Calculated properties

Within r2SCAN meta-GGA, ScTi4N in C2/c is found to have a crystal density of 4.31 g/cm3, an energy relative to the most stable decomposition products of 74 meV/atom, an E_coh of 5.24 eV/atom and a total DOS at the Fermi energy of 0.83 per eV per atom.
Within r2SCANh, the lanthanum silver gold oxide La₈Ag₇AuO₁₆ in P1̄, #2 is found to have an atomic volume of 19.4 Å³/atom.
Within HSE06 hybrid DFT, Zn2TiO4 in P4322 is found to have a formation energy per atom of -2.25 eV/atom. Experiment gives it a formation enthalpy of -1649.8 kJ/mol (tetragonal, 298 K).
Within the study of adsorption in HSE06+D4 (starting from r2SCAN's structures), the (0001) facet of ruthenium iridium silicide RuIr₂Si₂ in P3̄m1, #164 is found to have an E_ads(H) from HSE06+D4 of -0.52 eV.